DFT results

Task: estimate the r2SCAN meta-GGA result for Al replacing Si at the coincidence heterointerface of the tetragonal polymorph of WSi$_2$, (110) face, and the Ti-terminated (111) face of TiN (interfacial solute density of one atom per 0.71 nm², 4:9 surface cells in coincidence at 0.2°, TiN side strained by 1.2% and 0.4%) (remark: not checked against measurements; an idealized interface, with no sites tried inside the TiN).
Answer: segregation energy at the most stable site, relative to a substitutional site in bulk WSi$_2$ (negative = favorable segregation) 0.12 eV

Q: What does r2SCAN meta-GGA give for arsenic substituting for silicon at the (211) twin boundary in C11b WSi$_2$ (Si substitutional site, 3.4 Å off the boundary plane, 1 solute/0.85 nm²) (remark: not checked against measurements)?
A: The solute segregation energy, referenced to a substitutional site in bulk WSi$_2$ (negative values favour segregation) is -0.03 eV.